Relaxed structures from a DFT study of interstitial H near the interface of SiO2 on Si(111)

They can include metastable forms and reference structures, such as a clean host or a free molecule. Learned potentials proposed many of the starting structures, and made any amorphous part.

A periodic cell (H7O85Si182, charge -1), relaxed in r2SCAN:
274
Lattice="11.5491 0 0 0 13.3358 0 -0.2515 0.7446 30.4363" pbc="T T T"
Si 7.583 0.163 0.631
Si 9.502 3.597 0.569
Si 9.52 10.201 0.642
Si 11.391 0.223 0.689
Si 1.914 3.406 0.723
Si 7.559 6.806 0.718
Si 11.512 6.845 0.692
Si 1.818 10.239 0.717
Si 5.562 10.294 0.668
Si 3.739 0.344 0.787
Si 5.625 3.558 0.794
Si 3.705 6.935 0.763
Si 7.534 9.108 1.32
Si 7.602 2.429 1.376
Si 11.416 2.462 1.422
Si 11.445 9.092 1.443
Si 1.808 12.48 1.44
Si 1.847 5.685 1.452
Si 5.622 5.785 1.53
Si 9.539 5.785 1.457
Si 9.497 12.415 1.468
Si 5.642 12.485 1.487
Si 3.715 9.142 1.556
Si 3.779 2.463 1.743
Si 7.58 9.127 3.727
Si 7.615 2.451 3.767
Si 11.441 2.469 3.8
Si 1.837 5.754 3.82
Si 9.54 5.791 3.813
Si 11.444 9.116 3.804
Si 1.817 12.476 3.811
Si 5.665 12.477 3.843
Si 9.517 12.45 3.82
Si 5.66 5.804 3.87
Si 3.745 9.147 3.887
Si 3.762 2.468 4.03
Si 9.524 1.346 4.596
Si 7.607 4.679 4.585
Si 11.45 4.679 4.62
Si 1.815 7.995 4.597
Si 5.683 8.035 4.623
Si 9.503 8.025 4.578
Si 7.589 11.335 4.588
Si 11.447 11.345 4.597
Si 3.735 11.376 4.642
Si 1.795 1.346 4.652
Si 5.716 1.348 4.661
Si 3.751 4.707 4.699
Si 7.622 4.7 6.947
Si 1.816 1.353 7.008
Si 5.713 1.356 7.005
Si 9.535 1.36 6.96
Si 3.765 4.709 7.029
Si 11.464 4.695 6.974
Si 1.833 8.017 6.954
Si 5.697 8.043 6.98
Si 9.527 8.034 6.953
Si 3.755 11.376 6.998
Si 7.613 11.351 6.954
Si 11.455 11.359 6.957
Si 9.535 3.587 7.746
Si 1.822 10.241 7.745
Si 7.627 0.233 7.766
Si 11.439 0.237 7.778
Si 3.765 0.264 7.785
Si 1.832 3.586 7.775
Si 5.709 3.591 7.757
Si 3.765 6.936 7.77
Si 7.612 6.921 7.768
Si 11.456 6.924 7.751
Si 5.689 10.265 7.771
Si 9.536 10.252 7.76
Si 7.631 0.248 10.12
Si 11.448 0.248 10.138
Si 3.779 0.273 10.149
Si 1.85 3.599 10.124
Si 5.731 3.601 10.103
Si 9.55 3.606 10.098
Si -0.068 6.937 10.114
Si 3.781 6.936 10.118
Si 7.624 6.939 10.137
Si 1.829 10.245 10.101
Si 5.706 10.276 10.13
Si 9.553 10.269 10.128
Si -0.089 2.488 10.882
Si 3.8 2.523 10.89
Si 7.646 2.473 10.893
Si 1.86 5.823 10.909
Si 5.695 5.812 10.915
Si 9.56 5.831 10.895
Si -0.09 9.146 10.944
Si 3.768 9.162 10.879
Si 7.633 9.171 10.927
Si 1.84 12.466 10.876
Si 5.707 12.493 10.941
Si 9.525 12.481 10.962
Si -0.07 2.501 13.226
Si 7.674 2.48 13.245
Si 3.829 2.56 13.238
Si 9.588 5.848 13.246
Si 3.776 9.17 13.218
Si 1.848 12.463 13.218
Si 1.885 5.832 13.271
Si 5.703 5.811 13.278
Si -0.089 9.149 13.323
Si 7.651 9.19 13.293
Si 5.717 12.51 13.31
Si 9.513 12.5 13.337
Si 1.898 1.387 13.844
Si 5.727 1.429 14.042
Si -0.044 4.718 14.027
Si 7.674 4.711 13.969
Si 5.708 8.06 13.957
Si 3.778 11.375 14.028
Si 9.588 1.4 14.117
Si 9.524 8.034 14.149
Si 1.879 8.053 14.05
Si -0.098 11.395 14.056
Si 3.778 4.748 14.183
Si 7.598 11.382 14.21
Si 1.958 1.379 16.128
Si 7.72 4.691 16.292
Si 5.721 8.069 16.273
Si 5.736 1.466 16.392
Si 0.004 4.74 16.374
Si 1.906 8.066 16.402
Si -0.128 11.41 16.407
Si 3.762 11.369 16.376
Si 9.639 1.429 16.508
Si 9.505 7.993 16.55
Si 3.789 4.771 16.625
Si 7.566 11.386 16.641
Si 3.825 13.611 17.034
Si 1.79 10.299 17.106
Si 0.108 13.66 17.086
Si 1.843 3.484 17.157
Si 5.81 3.702 17.204
Si 9.652 3.69 17.248
Si 7.481 6.834 17.189
Si -0.009 6.956 17.171
Si 7.633 13.71 17.205
Si 3.874 7.082 17.31
Si 5.579 10.182 17.286
Si 9.54 10.236 17.284
H 3.763 13.631 18.512
O 0.593 0.492 18.664
O 1.574 3.024 18.733
O 6.948 6.543 18.739
O 1.662 10.318 18.736
O 7.475 0.689 18.82
O 6.089 3.981 18.811
O 9.803 3.87 18.887
O 4.148 7.46 18.913
O 5.243 9.872 18.889
O 9.678 10.114 18.93
Si 0.231 6.821 19.497
Si 1.272 1.663 19.569
Si 6.584 5.258 19.707
H 1.291 5.853 19.857
Si 4.557 8.74 19.867
O 10.324 6.249 20.014
O 8.054 11.836 20.044
O 0.63 8.287 20.113
Si 9.581 4.807 20.209
Si 1.632 9.57 20.165
Si 8.09 13.44 20.186
O 2.628 1.127 20.261
Si 8.945 10.519 20.314
O 9.609 0.599 20.365
O 7.991 4.921 20.422
O 3.163 9.216 20.532
O 0.235 1.946 20.764
O 5.423 5.536 20.782
O 7.942 9.378 20.823
O 5.573 8.519 21.123
O 1.109 10.651 21.231
O 7.279 0.598 21.455
Si 10.725 0.951 21.475
O 10.166 4.152 21.54
O 10.035 10.771 21.46
O 4.83 1.449 21.576
Si 3.232 1.505 21.713
O -0.11 12.918 21.937
Si 6.782 9.243 21.951
Si -0.113 11.307 22.039
O 2.754 2.993 22.13
Si 5.361 5.64 22.433
H 9.215 6.974 22.354
Si 6.096 0.986 22.46
O 1.584 6.876 22.633
O 6.323 10.663 22.571
O 10.148 1.811 22.72
O 6.877 6.074 22.738
O 4.088 6.588 22.774
O 2.681 13.805 22.843
Si 10.502 3.396 22.92
O 5.231 4.146 23.027
H 0.748 7.131 23.029
O 7.414 8.475 23.237
O 0.494 3.584 23.265
Si 8.07 6.981 23.276
O 5.643 13.034 23.298
O 6.63 2.09 23.479
Si 2.064 3.459 23.528
O 0 10.842 23.566
Si 2.752 6.394 23.684
Si 6.062 11.6 23.861
O 2.612 4.839 24.069
Si 6.02 3.406 24.224
O 9.717 4.031 24.152
Si 2.28 0.738 24.403
O 2.356 2.326 24.65
O 8.625 6.384 24.688
O 0.757 13.629 24.67
O 4.83 11.087 24.761
O 7.352 11.741 24.84
H 9.879 13.034 24.816
O 7.289 4.091 24.922
O 2.311 10.884 24.907
Si 0.735 10.577 24.973
Si 8.694 4.812 25.12
O 5.223 5.976 25.087
O 2.41 7.16 25.078
O 0.59 9.025 25.33
O 5.033 2.903 25.398
O 3.304 13.261 25.355
Si 3.551 11.672 25.555
Si 11.109 13.054 25.602
Si 1.475 7.927 26.128
O 0.045 11.562 26.055
Si 7.55 11.975 26.431
Si 5.544 6.055 26.599
O 9.178 4.665 26.653
O 7.591 13.541 26.817
O 0.316 7.104 26.944
O 8.941 11.269 26.867
O 10.874 13.959 26.912
Si 5.068 3.19 26.988
O 6.892 6.937 26.982
O 3.756 11.421 27.144
O 2.459 8.581 27.233
O 5.803 4.58 27.326
O 6.355 11.304 27.264
O 4.329 6.676 27.522
O 3.565 3.206 27.574
O 5.818 1.952 27.722
O 8.372 2.467 27.837
O 10.574 9.322 27.791
Si 7.27 1.315 27.947
O 1.5 1.674 27.947
O 10.88 3.087 27.895
Si 9.385 3.705 27.924
O 9.365 7.015 27.958
Si 10.815 7.719 28.018
O 4.911 9.194 27.964
Si 9.229 10.195 28.036
Si 5.011 10.8 27.965
Si -0.099 1.585 28.056
Si 7.832 7.552 28.1
Si 3.761 8.056 28.052
O 7.971 9.174 28.079
Si 2.634 2.552 28.688
O 9.2 4.451 29.357
O 9.342 11.006 29.434
O 7.33 14.008 29.436
O 11.018 0.954 29.484
O -0.12 7.503 29.498
O 5.024 11.294 29.502
O 3.462 1.507 29.626
O 1.937 3.739 29.575
O 7.216 7.195 29.556
O 3.308 7.857 29.587
H 1.62 10.951 29.663
H 5.205 4.307 29.753

A periodic cell (H7O85Si182, charge +1), relaxed in r2SCAN:
274
Lattice="11.5491 0 0 0 13.3358 0 -0.2515 0.7446 30.4363" pbc="T T T"
Si 7.577 0.213 0.605
Si 9.535 3.622 0.582
Si 11.456 0.274 0.7
Si 1.96 3.459 0.739
Si 1.854 10.279 0.724
Si 5.612 10.333 0.706
Si 9.598 10.274 0.692
Si 3.786 0.397 0.776
Si 5.666 3.607 0.828
Si 0.047 6.901 0.78
Si 3.761 6.93 0.764
Si 7.609 6.847 0.879
Si 7.633 2.462 1.394
Si 11.46 2.507 1.43
Si 7.596 9.168 1.35
Si 1.859 12.522 1.444
Si 9.522 12.496 1.449
Si 1.907 5.714 1.519
Si 9.612 5.807 1.497
Si 11.496 9.144 1.507
Si 3.751 9.155 1.526
Si 5.668 12.526 1.508
Si 5.654 5.815 1.613
Si 3.814 2.502 1.758
Si 7.63 2.475 3.785
Si 11.463 2.498 3.813
Si 7.61 9.165 3.756
Si 1.845 12.504 3.815
Si 9.528 12.497 3.812
Si 1.868 5.776 3.876
Si 5.675 5.826 3.939
Si 9.578 5.808 3.851
Si 3.764 9.156 3.872
Si 11.47 9.15 3.853
Si 5.68 12.506 3.861
Si 3.78 2.494 4.048
Si 9.541 1.38 4.608
Si 7.632 4.699 4.606
Si 1.84 8.021 4.624
Si 9.524 8.048 4.599
Si 5.702 8.068 4.64
Si 3.752 11.388 4.636
Si 7.609 11.373 4.598
Si 11.46 11.389 4.596
Si 1.812 1.369 4.66
Si 5.729 1.372 4.677
Si 3.769 4.721 4.748
Si 11.478 4.695 4.657
Si 1.814 1.369 7.016
Si 5.708 1.371 7.019
Si 9.532 1.382 6.972
Si 7.624 4.712 6.966
Si 11.467 4.706 7.006
Si 1.836 8.035 6.976
Si 9.527 8.049 6.969
Si 5.696 8.066 6.997
Si 3.753 11.387 6.994
Si 7.612 11.376 6.962
Si 11.452 11.388 6.957
Si 3.764 4.719 7.07
Si 1.815 10.263 7.742
Si 3.758 0.272 7.786
Si 7.621 0.253 7.775
Si 11.433 0.259 7.783
Si 1.829 3.593 7.802
Si 5.709 3.6 7.772
Si 9.531 3.602 7.767
Si 7.608 6.934 7.771
Si 11.454 6.937 7.763
Si 3.764 6.952 7.786
Si 5.685 10.288 7.777
Si 9.534 10.273 7.755
Si 7.604 0.26 10.128
Si 11.423 0.263 10.139
Si 1.828 3.598 10.149
Si 5.71 3.602 10.114
Si 9.525 3.613 10.119
Si 3.759 6.943 10.131
Si 7.602 6.941 10.137
Si 11.459 6.941 10.123
Si 1.804 10.259 10.095
Si 5.683 10.292 10.136
Si 9.531 10.283 10.118
Si 3.751 0.275 10.152
Si 3.781 2.519 10.899
Si 7.619 2.478 10.909
Si 11.431 2.494 10.9
Si 1.834 5.824 10.915
Si 5.671 5.812 10.912
Si 9.533 5.839 10.906
Si 3.74 9.174 10.869
Si 7.612 9.175 10.903
Si 11.432 9.156 10.926
Si 1.804 12.474 10.876
Si 5.678 12.508 10.949
Si 9.5 12.492 10.953
Si 3.796 2.544 13.247
Si 11.43 2.497 13.244
Si 3.73 9.174 13.205
Si 1.782 12.463 13.218
Si 7.626 2.477 13.262
Si 1.838 5.822 13.275
Si 5.661 5.8 13.269
Si 9.543 5.848 13.261
Si 7.614 9.181 13.26
Si 11.413 9.154 13.296
Si 5.664 12.52 13.322
Si 9.466 12.506 13.322
Si 1.854 1.386 13.84
Si 5.667 8.055 13.909
Si -0.095 4.714 14.042
Si 7.626 4.706 13.978
Si 1.824 8.053 14.013
Si 3.713 11.38 14.009
Si 5.689 1.431 14.095
Si 9.533 1.397 14.132
Si 9.486 8.045 14.133
Si 11.38 11.385 14.057
Si 3.735 4.732 14.169
Si 7.554 11.368 14.155
Si 1.889 1.362 16.12
Si 5.665 8.05 16.214
Si 7.658 4.689 16.306
Si 3.663 11.381 16.348
Si -0.07 4.723 16.395
Si 1.833 8.065 16.356
Si 11.302 11.383 16.417
Si 9.556 1.414 16.529
Si 5.69 1.465 16.467
Si 9.458 8.01 16.536
Si 3.722 4.736 16.606
Si 7.497 11.347 16.56
Si 0.026 13.632 17.045
Si 3.754 13.61 17.05
Si 7.454 6.859 17.139
Si 1.688 10.291 17.075
Si 1.769 3.461 17.154
Si -0.072 6.955 17.159
Si 3.795 7.051 17.198
Si 5.495 10.184 17.169
Si 7.574 13.625 17.209
Si 5.753 3.727 17.257
Si 9.573 3.678 17.28
Si 9.415 10.216 17.356
H 3.67 13.591 18.527
O 0.515 13.771 18.625
O 1.498 2.991 18.737
O 6.997 6.628 18.737
O 1.47 10.272 18.71
O 4.053 7.435 18.815
O 5.161 9.89 18.785
O 9.675 3.861 18.935
O 6.021 4.1 18.875
O 7.441 13.686 18.854
O 9.4 10.068 19.025
Si 1.158 1.616 19.524
Si 0.185 6.773 19.47
Si 6.616 5.368 19.695
Si 4.441 8.751 19.689
H 1.25 5.791 19.797
O 10.31 6.214 20.07
Si 1.549 9.549 20.132
O 0.646 8.185 20.21
O 2.471 1.054 20.264
Si 9.535 4.795 20.261
Si 8.04 13.245 20.266
O 3.096 9.214 20.444
O 9.595 13.632 20.37
O 7.952 5.017 20.53
Si 8.831 10.355 20.509
O 7.84 11.641 20.476
O 0.083 1.88 20.692
O 5.517 5.8 20.823
O 5.447 8.479 20.935
O 7.999 9.082 21.133
O 4.758 0.966 21.343
O 1.083 10.576 21.267
O 7.344 0.751 21.436
Si 10.676 0.818 21.447
O 10.027 10.635 21.537
Si 3.222 1.318 21.65
O 10.081 4.114 21.601
H 1.431 7.331 21.915
Si 6.627 8.846 21.93
O -0.101 12.838 21.964
Si -0.13 11.231 22.086
O 3.063 2.862 22.153
Si 6.016 0.752 22.317
Si 5.402 6.017 22.399
O 1.38 6.709 22.646
O 10.123 1.714 22.686
O 6.634 7.278 22.81
O 2.656 13.713 22.849
Si 10.597 3.27 22.863
O 4.042 6.69 22.913
O 6.328 10.037 22.949
O 0.636 3.403 22.987
O 5.877 12.656 23.034
O 5.835 4.658 23.13
O 6.08 1.985 23.341
Si 2.168 3.35 23.43
Si 2.598 6.351 23.632
O 0.015 10.811 23.623
O 2.654 4.78 23.939
Si 6.144 11.344 23.912
Si 6.076 3.379 24.12
O 10.015 3.86 24.246
Si 2.293 0.691 24.407
Si 7.296 7.057 24.412
O 8.467 5.972 24.452
O 2.384 2.286 24.628
O 7.845 8.537 24.697
O 0.779 13.588 24.689
O 7.502 3.565 24.843
O 4.86 11.069 24.828
O 7.417 11.626 24.874
H 9.897 13.034 24.906
Si 0.763 10.569 25.025
O 2.342 10.875 24.963
Si 8.801 4.487 25.071
O 5.944 6.533 25.132
O 2.361 7.057 25.067
H 8.725 8.657 25.061
O 4.947 3.292 25.267
O 0.619 9.011 25.368
O 3.357 13.255 25.352
Si 3.583 11.67 25.605
Si 11.147 13.05 25.662
Si 1.487 7.892 26.137
O 0.077 11.552 26.11
Si 7.607 11.909 26.465
O 9.149 4.616 26.638
Si 5.837 6.235 26.75
O 7.628 13.481 26.822
O 10.982 0.659 26.946
Si 5.123 3.317 26.882
O 9.002 11.212 26.901
O 0.365 7.091 27.007
O 5.968 4.687 27.158
O 7.155 7.044 27.174
O 2.522 8.538 27.203
O 3.802 11.443 27.191
O 4.45 6.77 27.32
O 6.411 11.229 27.281
O 5.93 2.038 27.422
O 3.697 3.362 27.609
O 8.479 2.4 27.833
O 10.684 9.341 27.84
Si 7.301 1.323 27.885
O 1.613 1.808 27.892
O 10.949 3.144 27.88
Si 9.432 3.685 27.943
O 4.931 9.211 28.037
Si 5.054 10.821 28.02
Si 0.018 1.658 28.059
Si 10.965 7.757 28.144
Si 3.809 8.058 28.055
Si 9.375 10.254 28.146
O 9.522 7.026 28.185
O 8.132 9.224 28.35
Si 8.031 7.616 28.382
Si 2.73 2.662 28.694
O 7.187 0.765 29.397
O 9.197 4.439 29.355
O 11.166 1.031 29.488
O 9.528 11.135 29.479
O 5.092 11.348 29.53
O 3.549 1.595 29.611
O 2.012 3.832 29.576
O 0.092 7.598 29.587
O 3.414 7.66 29.552
O 7.256 7.185 29.707
H 1.611 10.976 29.667
H 5.245 4.382 29.783

A periodic cell (H7O85Si182, charge +1), relaxed in r2SCAN:
274
Lattice="11.5491 0 0 0 13.3358 0 -0.2515 0.7446 30.4363" pbc="T T T"
Si 7.579 0.207 0.589
Si 9.532 3.616 0.576
Si 11.456 0.274 0.706
Si 1.958 3.457 0.738
Si 1.853 10.275 0.73
Si 5.606 10.331 0.72
Si 9.602 10.268 0.708
Si 3.785 0.397 0.771
Si 5.667 3.607 0.824
Si 0.051 6.899 0.782
Si 3.764 6.927 0.771
Si 7.612 6.85 0.883
Si 7.632 2.455 1.386
Si 11.459 2.506 1.432
Si 7.595 9.17 1.358
Si 1.861 12.52 1.444
Si 9.522 12.495 1.449
Si 1.908 5.711 1.522
Si 9.614 5.803 1.492
Si 11.499 9.139 1.519
Si 3.748 9.151 1.535
Si 5.67 12.528 1.505
Si 5.659 5.813 1.615
Si 3.814 2.502 1.754
Si 7.63 2.471 3.78
Si 11.463 2.498 3.814
Si 9.58 5.805 3.848
Si 7.609 9.164 3.761
Si 1.846 12.503 3.815
Si 9.528 12.497 3.812
Si 1.869 5.774 3.878
Si 5.676 5.823 3.941
Si 11.472 9.147 3.862
Si 3.764 9.153 3.879
Si 5.682 12.506 3.859
Si 3.78 2.492 4.044
Si 9.541 1.379 4.607
Si 7.634 4.695 4.603
Si 1.841 8.017 4.63
Si 9.524 8.044 4.601
Si 5.703 8.065 4.643
Si 3.753 11.387 4.636
Si 7.609 11.373 4.6
Si 11.46 11.388 4.596
Si 1.812 1.369 4.659
Si 5.729 1.371 4.675
Si 3.77 4.718 4.748
Si 11.479 4.694 4.658
Si 1.815 1.369 7.015
Si 5.709 1.369 7.017
Si 9.533 1.381 6.971
Si 7.625 4.708 6.963
Si 11.468 4.705 7.007
Si 1.837 8.031 6.981
Si 9.527 8.046 6.971
Si 5.697 8.063 7
Si 3.754 11.386 6.994
Si 7.612 11.375 6.964
Si 11.453 11.386 6.956
Si 3.765 4.716 7.07
Si 1.816 10.261 7.742
Si 3.758 0.271 7.784
Si 7.622 0.252 7.774
Si 11.434 0.258 7.78
Si 1.83 3.592 7.803
Si 5.711 3.598 7.771
Si 9.532 3.6 7.767
Si 3.766 6.948 7.788
Si 7.609 6.93 7.772
Si 11.454 6.935 7.766
Si 5.686 10.286 7.778
Si 9.535 10.271 7.755
Si 3.751 0.274 10.149
Si 7.605 0.258 10.125
Si 11.423 0.26 10.136
Si 1.829 3.598 10.149
Si 5.711 3.6 10.112
Si 9.526 3.611 10.119
Si 3.76 6.939 10.132
Si 7.603 6.937 10.137
Si 11.459 6.938 10.125
Si 1.805 10.256 10.094
Si 5.683 10.289 10.136
Si 9.532 10.28 10.118
Si 3.782 2.517 10.897
Si 7.619 2.476 10.907
Si 11.432 2.491 10.896
Si 1.835 5.824 10.919
Si 5.672 5.809 10.912
Si 9.534 5.836 10.908
Si 3.74 9.17 10.869
Si 7.613 9.171 10.9
Si 11.434 9.153 10.927
Si 1.804 12.472 10.873
Si 5.679 12.507 10.944
Si 9.5 12.49 10.95
Si 3.796 2.541 13.244
Si 11.432 2.494 13.239
Si 3.729 9.17 13.204
Si 1.783 12.46 13.215
Si 7.627 2.476 13.26
Si 1.839 5.824 13.28
Si 5.662 5.797 13.269
Si 9.545 5.845 13.263
Si 7.615 9.176 13.255
Si 11.416 9.151 13.298
Si 5.665 12.52 13.314
Si 9.467 12.503 13.32
Si 1.855 1.382 13.837
Si 5.667 8.052 13.905
Si -0.092 4.707 14.039
Si 7.627 4.704 13.979
Si 1.825 8.054 14.029
Si 3.717 11.379 13.999
Si 5.69 1.43 14.092
Si 9.534 1.395 14.126
Si 9.487 8.043 14.133
Si 7.552 11.364 14.147
Si 11.381 11.382 14.055
Si 3.736 4.729 14.166
Si 1.89 1.355 16.117
Si 5.662 8.045 16.21
Si 7.659 4.689 16.307
Si 3.665 11.378 16.335
Si -0.066 4.711 16.39
Si 1.828 8.066 16.377
Si 11.303 11.378 16.414
Si 9.556 1.412 16.521
Si 5.691 1.465 16.464
Si 9.463 8.005 16.535
Si 7.491 11.339 16.549
Si 3.722 4.731 16.601
Si 0.023 13.628 17.04
Si 3.757 13.604 17.042
Si 7.455 6.86 17.136
Si 1.694 10.304 17.084
Si 1.774 3.451 17.155
Si -0.075 6.935 17.161
Si 3.796 7.042 17.198
Si 5.488 10.176 17.167
Si 7.577 13.618 17.193
Si 5.753 3.728 17.256
Si 9.575 3.674 17.276
Si 9.411 10.216 17.346
H 3.672 13.583 18.52
O 0.503 13.771 18.622
O 1.519 2.977 18.74
O 7.002 6.634 18.736
O 1.517 10.351 18.72
O 4.084 7.409 18.812
O 5.145 9.88 18.781
O 7.453 13.675 18.838
O 9.684 3.864 18.931
O 6.012 4.109 18.876
O 9.377 10.093 19.016
Si 1.164 1.603 19.522
Si 0.179 6.809 19.477
Si 6.617 5.375 19.692
Si 4.427 8.738 19.685
H 1.282 5.883 19.832
O 10.319 6.214 20.089
O 0.524 8.287 20.105
Si 1.532 9.562 20.118
O 2.467 1.013 20.264
Si 9.537 4.797 20.256
Si 8.046 13.26 20.257
O 3.066 9.17 20.418
O 9.601 13.644 20.369
O 7.954 5.017 20.521
Si 8.831 10.371 20.506
O 7.842 11.662 20.504
O 0.098 1.878 20.698
O 5.531 5.812 20.833
O 5.43 8.503 20.948
O 7.99 9.102 21.129
O 1.101 10.592 21.27
O 7.34 0.794 21.402
Si 10.683 0.82 21.448
O 4.744 0.903 21.364
O 10.036 10.634 21.527
O 10.066 4.109 21.601
Si 3.21 1.279 21.652
Si 6.627 8.84 21.926
O -0.105 12.839 21.974
O 3.056 2.831 22.132
Si -0.122 11.231 22.08
Si 6.031 0.758 22.308
Si 5.427 6.025 22.409
O 1.507 6.874 22.587
O 10.132 1.714 22.69
O 6.663 7.288 22.805
Si 10.593 3.272 22.861
O 4.076 6.704 22.937
H 0.72 7.31 22.92
O 2.635 13.697 22.865
O 0.632 3.435 22.967
O 6.354 9.993 23.013
O 5.981 12.663 23.048
O 5.853 4.666 23.142
O 6.068 1.993 23.326
Si 2.166 3.353 23.397
Si 2.629 6.375 23.638
O 0.017 10.8 23.616
O 2.674 4.789 23.865
Si 6.145 11.342 23.919
Si 6.078 3.378 24.121
O 10.016 3.858 24.248
Si 2.27 0.703 24.416
O 8.45 5.949 24.427
Si 7.329 7.085 24.42
O 2.362 2.302 24.611
O 0.76 13.595 24.706
O 7.503 3.54 24.85
O 8.078 8.452 24.753
H 7.707 9.334 24.846
O 4.843 11.115 24.814
O 7.422 11.486 24.919
H 9.883 13.022 24.916
Si 0.759 10.559 25.018
O 2.336 10.891 24.972
Si 8.794 4.482 25.067
O 5.96 6.587 25.133
O 2.359 7.02 25.095
O 4.94 3.284 25.259
O 0.651 8.99 25.337
O 3.336 13.281 25.372
Si 3.567 11.696 25.614
Si 11.133 13.036 25.672
O 0.065 11.533 26.105
Si 1.495 7.886 26.153
Si 7.605 11.902 26.496
O 9.143 4.619 26.634
Si 5.842 6.25 26.745
O 7.584 13.486 26.777
Si 5.112 3.325 26.874
O 9.012 11.253 26.944
O 0.369 7.092 27.015
O 10.972 13.97 26.964
O 5.959 4.695 27.132
O 7.159 7.04 27.188
O 2.526 8.544 27.21
O 3.804 11.455 27.194
O 4.451 6.778 27.316
O 6.41 11.23 27.313
O 5.919 2.05 27.427
O 3.687 3.368 27.602
O 8.477 2.389 27.804
O 10.699 9.345 27.846
Si 7.29 1.324 27.867
O 1.608 1.805 27.886
O 10.944 3.134 27.863
Si 9.427 3.678 27.931
O 4.929 9.218 28.038
Si 5.042 10.827 28.037
Si 0.014 1.651 28.059
Si 3.812 8.059 28.063
O 9.53 7.027 28.212
Si 10.968 7.761 28.152
Si 9.391 10.254 28.156
O 8.141 9.231 28.34
Si 8.04 7.622 28.385
Si 2.723 2.661 28.689
O 9.19 4.42 29.348
O 7.195 0.753 29.376
O 11.166 1.038 29.494
O 9.544 11.121 29.498
O 5.067 11.349 29.546
O 3.545 1.595 29.604
O 2.004 3.829 29.573
O 0.106 7.605 29.591
O 3.421 7.659 29.557
O 7.255 7.204 29.71
H 1.609 10.965 29.673
H 5.245 4.385 29.779
